Within transition-state theory on r2SCAN+rVV10, tetraisopropoxohafnium adsorbed on a full inhibitor layer of acetic acid (bound by AcOH + OH* → C2H3O2* + H2O; 3.4 per nm²) on amorphous SiO₂ film surface with an areal OH density of 4.1/nm² (1.45 nm² cell, gas at 10 Pa) (remark: not checked against measurements; one patch of a glass that a learned potential made; the slab has a lower form; with estimated vibrations) is found to have a log10 θ_mol,eq (fractional, non-reactive) at 250 °C of -3.8.

(cyclopentadienyl)tris(dimethylamido)hafnium adsorbed on a full inhibitor layer of benzaldehyde (bound by benzaldehyde → C7H5O* + ½ H2; 2.5 per nm²) on bare Ru(0001) surface (1.57 nm² cell, gas at 10 Pa) was studied in transition-state theory on r2SCAN+rVV10 (remark: not checked against measurements; with estimated vibrations), where its log10 θ_mol,eq (fractional, non-reactive) at 250 °C equals -6.3.